{"compound": "Ir7MoN16", "space_group": "P1, No. 1", "method": "DFT-r2SCAN", "energy of formation [eV per atom]": 0.3}